HSE06 hybrid DFT predicts that Ga₂PbTe₄ in C2/m has a formation energy per atom of -0.3 eV/atom.

PET-OMat-S+D3(BJ) (machine-learned potential) gives InN₃Sc₂ in C2/c a cell volume per atom of 12 Å³ per atom.

r2SCAN+D3(BJ) gives O₅VW in P4/n (remark: doubtful) a hole effective mass (harmonic mean over directions) of 3.006 m₀.

GGA-PBEsol predicts that AuF₆Rb in R3̄ has a bulk modulus B of 12 GPa.

GGA-PBEsol predicts that AcInTe₂ in P2₁/m has a cell volume per atom of 33 Å³ per atom.

GGA-PBEsol predicts that S₈SiV₄ in F4̄3m has a net magnetization of 0.1 μ_B/atom.

HSE06 hybrid DFT gives nickel monoboride (NiB) in Pnma a theoretical band gap E_g of 0.0 eV. In experiments on NiB (Cmcm), the band gap is 0 eV (metallic, no gap).

r2SCAN meta-GGA gives RhSbV in F4̄3m (at 7.5 GPa) a cell volume per atom of 18 Å³ per atom.

r2SCAN meta-GGA gives Ag4Au2TaNbSe7S in Pm a cell volume per atom of 29 Å³ per atom.

GGA-PBEsol gives MgCd4ZnS6 in P3m1 (remark: without LO-TO splitting) a highest optical phonon frequency at Γ of 372 1/cm.

PBEsol+U predicts that CoScZn in Imma has a theoretical band gap E_g of 0.0 eV.

r2SCAN+rVV10 gives Co₄Ga₆NiPt in I4/mmm a cell volume per atom of 12 Å³ per atom.